Calculated properties

1. gaseous Ru(acac)(CO), name: (acetylacetonato)(carbonyl)ruthenium: G0W0@ωB97X-D3(BJ)//ωB97X-D3(BJ) (remark: not checked against measurements) binding energy of occupied level 25 (counted from the highest, with levels of like energy grouped) 31.5 eV, binding energy of occupied level 26 (counted from the highest, with levels of like energy grouped) 33.5 eV
2. amorphous indium zinc oxide with an atomic In:Zn ratio of 1:2, Zn atom (bonded to 4 O; 3.68 Å from the defect) at an O vacancy holding two H (charge 0; as two H on metals; the missing O was bonded to 1 In and 3 Zn; nearest metals Zn at 1.8 Å, In at 1.8 Å, Zn at 2.2 Å, Zn at 2.7 Å and In at 3.2 Å): LAK on r2SCAN geometries (remark: such values missed their lab check; a learned potential made the glass) quadrupole coupling C_Q of ⁶⁷Zn -19.6 MHz
3. α-cristobalite SiO2(101) with 4.9 single silanols per nm², band of the bend of CH bonded to two C and Hf (mixed with the bend of OH bonded to Si; skeletal bend at CH bonded to two C and Hf; the 5th highest in wavenumber of 5 such; 9 modes per cell) at the reacting site after the step O-Hf(C5H5)2Cl* + H2O → O-Hf(C5H5)2(OH)* + HCl (earlier: HfCp2Cl2 binds at O-H and loses Cl as HCl), 1.6 nm² cell: PBEsol (remark: such values missed their lab check in r2SCAN+rVV10; another conformer than in r2SCAN+rVV10; the product may have lower forms) harmonic wavenumber (intensity-weighted mean) 812 cm-1
4. decomposition of SiH3N(CH3)2* to SiH2N(CH3)2* + H* on Ni/Si-terminated NiSi(111) preloaded with 1.9 (EtCp)/nm², 1.54 nm² of surface per periodic cell: r2SCAN+rVV10//rev-vdW-DF2 (remark: the same calculation in rev-vdW-DF2 missed its lab check on clean surfaces' barriers; the saddle has no imaginary mode on a rigid slab; the saddle is mainly another motion than the bond's breaking; the clean surface's cell may differ in width; the clean surface's value is doubtful) energy of the transition state less that on the clean surface, both relative to the gas 0.54 eV
5. alpha-quartz GeO2 (P3121), Al on Ge's site next to a vacancy of O, in its lowest form at each charge: HSE06 (remark: not checked against measurements) lowest principal value of the elastic dipole (positive if it expands the crystal) (charge +1, Fermi level at the valence band top) -11.0 eV, middle principal value of the elastic dipole (positive if it expands the crystal) (charge +1, Fermi level at the valence band top) 0.1 eV, highest principal value of the elastic dipole (positive if it expands the crystal) (charge +1, Fermi level at the valence band top) 4.0 eV
6. 3C-SiC (F-43m), C on Si's site next to P on Si's site, 3C polytype, charge +1, Cs symmetry, local vibrational mode: the 3rd highest of 6, mostly of atoms other than the defect's C and P, in a phonon gap: HSE06 at r2SCAN's lattice (remark: its lab check passed, but had no case like this) harmonic wavenumber 728 cm-1
7. BiSbTe3 (P2/m, monoclinic), silicon atom occupying an antimony lattice site, ordered phase of the alloy: r2SCAN+rVV10 distance from the Si atom to its nearest neighbour, Te (charge +1) 2.55 Å, displacement of the Si atom from the lattice site (charge +1) 0.76 Å, distance from the Si atom to its nearest neighbour, Te (charge -1) 2.78 Å, displacement of the Si atom from the lattice site (charge -1) 0.02 Å
8. reaction HfCp2Cl2* → Hf(cyclo[CCHCHCHCH])CpCl2* + H* on Si-terminated HfSi(210) (axes b < c < a): harmonic transition-state theory on rev-vdW-DF2 (remark: this method missed its lab check on barriers; an adsorbate's ring lies on the surface, and has nearly left its metal) log10 of the backward rate constant in s⁻¹ (300 °C, per site at unit coverages) 6.0
9. fluorinated m-HfO2(-111) slab with 18.3 F atoms per nm² of surface, surface Hf atom (bonded to 3 O and 4 F, and to O of the adsorbate; 2.1 Å below the adsorbate-free surface's top heavy atom) beside intact adsorbed CoCp(CO)2, adsorption density 0.76 nm⁻²: PBEsol ΔSCF on r2SCAN+rVV10 geometries (remark: its lab check passed, but had no case like this; the surface is metastable, as it has a lower form; its calibration, in a metal, may not carry over; a bond of the surface opens; less sure, as electrons probably drifted into a level that the hole pulls down; less sure for a transition metal in a compound) core-level Hf 4f7/2 binding energy (from the vacuum level of the adsorbate-free surface, calibrated to one measured line) 23.95 eV
10. OH on CH2CHCHCH2/Mo(110) at a precoverage of 1.8 CH2CHCHCH2/nm², 1.12 nm² of surface per periodic cell: RPBE//rev-vdW-DF2 (remark: the same calculation in rev-vdW-DF2 missed its lab check on clean surfaces; the layer has a lower arrangement that the search missed) formation energy (against H2O(g) and H2(g)) -0.72 eV, change in adsorption energy from the clean surface (positive if weaker) 0.16 eV
11. vacancy-compensated Sc-doped HfO2 in the antipolar Pbca structure, 6.25% Sc on cation sites, 1.56% V_O on O sites, film constrained in plane to the (111) net of the polar phase, biaxially strained by +3%, own lowest-energy orientation, alloy modeled by one Hf30Sc2O63 SQS: LDA (remark: not checked against measurements) shortest edge of the pseudocubic cell 5.029 Å, middle edge of the pseudocubic cell 5.058 Å, longest edge of the pseudocubic cell 5.243 Å
12. zircon-type hafnium(IV) silicate, complex formed by an aluminum atom occupying a silicon lattice site and a vacancy on the oxygen sublattice, charge +1, atom: Al with 4 O at 1.71 to 1.99 Å, part of the defect: PBEsol ΔSCF on r2SCAN geometries (remark: such values missed their lab check, which had only other elements) core-level Al 2p binding-energy shift (relative to Al on Si's site at charge -1) 1.36 eV
13. Au(111) with no preadsorbed species, band of the antisymmetric C-H stretch of CH3 bonded to N (4 modes per cell) at the reacting site after the step SiMe3(NMe2) → SiMe3* + NMe2*, cell covering 1.2 square nanometres: r2SCAN+rVV10 (remark: such values missed their lab check in r2SCAN+rVV10; the real surface's full reconstruction is left out; the product may have lower forms) harmonic wavenumber of the band's lowest mode 2994 cm-1, harmonic wavenumber of the band's highest mode 3008 cm-1
14. h-boron nitride, complex formed by a carbon atom occupying a boron lattice site and a vacancy on the nitrogen sublattice, at the measured lattice, charge -1, spin 1/2, about C1 symmetry, nucleus: B with 2 N at 1.44 to 1.54 Å and 1 C at 1.71 Å, 1.71 Å from the atom with the most spin: r2SCAN on HSE06 geometries (remark: this charge is never the stable one; in a test radical the isotropic part was over 25% off the all-electron value) isotropic ¹¹B hyperfine coupling a -27.9 MHz, axial ¹¹B hyperfine coupling b (A∥ = a + 2b) 2.05 MHz
15. reaction AlI3* → AlI2* + I* on Al-terminated θ-CuAl2(001) precovered with 15.7 Al per nm², 1.46 nm² of surface per periodic cell: r2SCAN+rVV10//rev-vdW-DF2 (remark: the same calculation in rev-vdW-DF2 missed its lab check on clean surfaces' barriers; an adsorbed state may be short-lived) activation barrier from the adsorbed reactant 0.11 eV
16. AlP (F-43m) with O replacing 3.12% of the P atoms (7.6×10²⁰ cm⁻³), neutral dopants in a periodic supercell, lattice constants fixed at the undoped r2SCAN values, 3m site symmetry, without SOC: TASK on r2SCAN geometries (remark: not checked against measurements) shift on doping of the lowest level into which the conduction band edge splits (majority spin) 0.006 eV, spectral weight of the lowest level into which the conduction band edge splits (majority spin) 65 %, shift on doping of the second-lowest level into which the conduction band edge splits (majority spin) 0.227 eV, spectral weight of the second-lowest level into which the conduction band edge splits (majority spin) 26 %
17. amorphous 2:1:3 indium-gallium-zinc oxide, Zn atom (bonded to 4 O; to 5 O without the defect; 2.16 Å from the defect) at an O vacancy (charge 0; the missing O was bonded to 1 In and 3 Zn; nearest metals In at 1.4 Å, Zn at 1.9 Å, Zn at 2.0 Å, Zn at 2.2 Å and Zn at 3.2 Å): LAK on r2SCAN geometries (remark: such values missed their lab check; a learned potential made the glass) quadrupole coupling C_Q of ⁶⁷Zn -24.4 MHz
18. gas-phase dissociative ionization e⁻ + ScCl3(NHMe2) → ScCl2(NHMe2) + Cl⁺ + 2 e⁻: CCSD(T)//ωB97X-D3(BJ) (remark: not checked against measurements) thermochemical threshold energy at 0 K 18.47 eV
19. breaking of the Sn–O bond in the SnO2 model compound Sn(OH)3-OSn(OH)3 by the HO2⁻ ion (its O–O bond remaining unbroken) under aqueous conditions, 3 additional explicit H₂O, etchant at 1 mol L⁻¹, path starting with binding of the new group at the metal center: ωB97M-V/C-PCM//B3LYP-D4 (remark: this method missed its lab check; in ωB97M-V/SMD it lies below a neighboring minimum, so is no barrier from that side; includes the metal's uptake of water; the metal may hold too few waters; forms with a further bridge, which can be much lower, were left out) Gibbs energy of the second transition state relative to the separated reactants (H transfer, 25 °C) -170.6 kJ/mol
20. perovskite SrHfO3:Sn (2 Sn_Hf per 8 f.u.), single stress-free SQS, space group P21/m, pseudocubic axes a ≤ b ≤ c, single-domain response at 0 K and constant strain: r2SCAN+rVV10 with PBEsol's Born charges and ε∞ (remark: not checked against measurements) permittivity between fields of ±1 MV/cm (along a) 24.6, polarization induced by 1 MV/cm (along a) 2.09 μC/cm², energy density stored at 1 MV/cm (along a) 1.04 J/cm³
21. a Si dangling bond (backed by three N) with added S near the interface of SiO2 on Si3N4, 6.8 Å into the amorphous Si3N4 from interface 1: HISS (remark: one site in one model; the site was built around H, so may be tight; a lower structure may be missing; the passivant also bonds to other atoms; not checked against measurements) passivation reaction energy (negative if exothermic) exchanging atoms with orthorhombic S8 (Fermi level at mid-gap of amorphous Si3N4) 0.62 eV, passivation reaction energy (negative if exothermic) from H2S, releasing H2 (Fermi level at mid-gap of amorphous Si3N4) 1.12 eV
22. bare (0001)-oriented cobalt surface, ordered monolayer of the phosphonic acid C7H9O3P (R-PO(OH)2 → RPO3H* + ½ H2, R = benzyl), Γ = 3.81 molecules nm⁻², 2/cell: rev-vdW-DF2 (remark: this kind of calculation missed its lab check) monolayer thickness (from the uncoated surface's top atom to the molecules', not counting H) 7.5 Å
23. F/NH-terminated β-Si3N4(0001) (6.0 F/nm², 6.0 NH/nm²), etch step (*N)SiF3 + HCl(g) → *NH + SiClF3(g) (HCl breaking the last Si-N back bond; once the site has reacted with 2 HF), computational cell spanning 1.50 nm² in the surface plane: HSE06-D3(BJ)//r2SCAN+rVV10 with a ωB97M-V cluster correction (remark: not checked against measurements) adsorption energy before reaction (negative if bound) -0.29 eV, reaction energy (from the separated reactants to the separated products) -0.22 eV, reaction energy (from the separated reactants to the adsorbed products, before desorption) -0.54 eV, desorption energy of the gaseous product 0.33 eV
24. sphalerite-structure Al0.75Sc0.25N:(Zn,Hf) with 2.08 at.% Zn and 2.08 at.% Hf relative to all cations, stress-free, Al34Sc12HfZnN48 SQS supercell, one configuration: HSE06 on r2SCAN+rVV10 geometries (remark: not checked against measurements) energy relative to the wurtzite phase 110.2 meV per formula unit
25. In2O3 with an amorphous structure, O atom (bonded to 3 In; 2.69 Å from the defect) at interstitial H (charge -1; as a hydroxyl; nearest metals In at 2.6 Å, In at 2.7 Å, In at 2.9 Å, In at 3.2 Å and In at 3.2 Å): r²SCAN (remark: not checked against measurements; a learned potential made the glass; metals trap two of the electrons, and in HSE06 such forms are almost never as stable as charge +1; includes a lasting rearrangement of the glass; without the cell's charged background, about 0.2 eV higher per unit of positive charge; with the core hole its sign may differ) initial-state O 1s binding-energy shift (relative to its element's mean in the defect-free film) -0.25 eV, initial-state O 1s binding-energy shift (relative to the same atom without the defect) 0.10 eV
26. amorphous indium zinc oxide with an atomic In:Zn ratio of 1:3, O atom (bonded to 1 In and 3 Zn; 2.75 Å from the defect) at interstitial H (charge -1; as a hydroxyl; nearest metals Zn at 2.3 Å, Zn at 2.4 Å, Zn at 2.4 Å, In at 2.7 Å and Zn at 2.8 Å): r²SCAN (remark: such values missed their lab check; a learned potential made the glass; it may ionize in a larger cell; metals trap two of the electrons, and in HSE06 such forms are almost never as stable as charge +1; includes a lasting rearrangement of the glass) quadrupole coupling C_Q of ¹⁷O -2.54 MHz, field-gradient asymmetry η 0.04
27. wz-ZnO(10-10) (bare, then O exchanged for 2 F, 6.0/nm²), recoil ejection of ZnF from the surface, outward-normal kick to the whole ZnF group incl. shared ligands, 1 Zn-O, 2 Zn-F and 1 F-Zn bonds to the surface, Zn 0.75 Å below the highest atom, 1.34 nm² cell, 0 K, one trajectory, 12.09 eV recoil, departing fragment = kicked atoms plus ligands that stayed on them, minus any that broke away: r2SCAN molecular dynamics (remark: may be off, as the trajectory didn't conserve energy well) kinetic energy of the departing fragment along the normal (at 95.9 fs) 2.02 eV, kinetic energy of the departing fragment along the normal (at 121.77 fs) 1.25 eV, kinetic energy of the departing fragment along the normal (at 156.18 fs) 0.85 eV
28. NbSi2 (P6222), Cu migration by the vacancy mechanism, on Nb's site, paired with a vacancy of Nb: optB86b-vdW on r2SCAN geometries (remark: not checked against measurements) solute-vacancy binding energy (positive if they attract) 0.12 eV
29. bare rutile TiO2(110), recoil ejection of O from the surface, kick along the outward normal to the O atom, which has 3 O-Ti bonds to the surface and lies 1.11 Å below the highest atom, 1.15 nm² cell at 0 K, one trajectory after a recoil of 11.02 eV: r2SCAN molecular dynamics magnetic moment within the O's atomic spheres (at 4.73 fs) 0.00 μB, magnetic moment within the O's atomic spheres (at 9.81 fs) 0.00 μB, magnetic moment within the O's atomic spheres (at 14.77 fs) 0.00 μB, magnetic moment within the O's atomic spheres (at 22.36 fs) 0.79 μB, magnetic moment within the O's atomic spheres (at 31.95 fs) 1.04 μB, magnetic moment within the O's atomic spheres (at 43.61 fs) 1.26 μB
30. amorphous InGaZnO4 of low density (5.53 g/cm³), In atom (neighbours O at 2.11, 2.14, 2.18 and 2.24 Å; H at 1.85 Å; nearest metal Zn at 2.82 Å; 1.85 Å from the defect) at an O vacancy holding one H (charge 0; as H on metal; the missing O was bonded to 2 In and 1 Ga; nearest metals In at 1.7 Å, In at 2.1 Å, Ga at 2.9 Å, Zn at 3.0 Å and Ga at 3.1 Å): HSE06 on r2SCAN geometries (remark: not checked against measurements; a learned potential made the glass; it may ionize in a larger cell; this method's Ga and In couplings were 30 to 70% too small in two measured radicals; the isotropic part lacks core polarization; this form is never the stable one in HSE06) isotropic ¹¹⁵In hyperfine coupling 22.3 MHz, principal ¹¹⁵In hyperfine value (smallest in size) -6.7 MHz, principal ¹¹⁵In hyperfine value (middle in size) -14.6 MHz, principal ¹¹⁵In hyperfine value (largest in size) 88.3 MHz
31. amorphous In-Ga-Zn oxide (In:Ga:Zn = 2:3:1), O atom (bonded to 2 Ga and 1 Zn; 1.99 Å from the defect) at interstitial H (charge -1; as a hydroxyl; nearest metals Zn at 2.3 Å, Zn at 2.4 Å, Ga at 2.5 Å, Ga at 2.6 Å and Zn at 2.7 Å): LAK on r2SCAN geometries (remark: such values missed their lab check; a learned potential made the glass; metals trap two of the electrons, and in HSE06 such forms are almost never as stable as charge +1) quadrupole coupling C_Q of ¹⁷O 5.37 MHz
32. short-circuited ZrB2(0001)/Hf0.5Zr0.5O2(001)/ZrB2(0001) capacitor with a polar Pca2_1 film and B-terminated electrodes, t_FE = 8 cation layers, ordered alloy, ZrB2 (AlB2 type) strained to match the FE, single domain, abrupt electrode/FE interfaces, P = 0 for cubic fluorite: LDA on r2SCAN+rVV10 geometries (remark: the same calculation in HSE06 missed its lab check) electron barrier (interface that the polarization points toward) 2.29 eV, hole barrier (interface that the polarization points toward) 1.75 eV